## IrSb (No. 194)
r2SCAN meta-GGA results
ΔH_f: -0.25 eV per atom

## TiGe3C4 (P3m1)
rSCAN results
ΔH_f: 0.22 eV per atom

## Ni2PtPd (No. 123)
SCAN results
remark: doubtful: it includes the strain energy of another functional's geometry
ΔH_f: -0.09 eV per atom

## Pd2Al (No. 12)
r2SCAN meta-GGA results
ΔH_f: -0.72 eV per atom

## Ti6GaSi (No. 200)
SG4 results
ΔH_f: -0.44 eV per atom

## CdMgSSe (No. 31)
r²SCAN+D3(BJ) results
remark: doubtful: it includes the strain energy of another functional's geometry
ΔH_f: -1.17 eV per atom

## As4O2SeS3 (No. 1)
rVV10 results
ΔH_f: -0.54 eV per atom

## Tl3TaS4 (No. 217)
HSE06 hybrid DFT results
ΔH_f: -0.76 eV per atom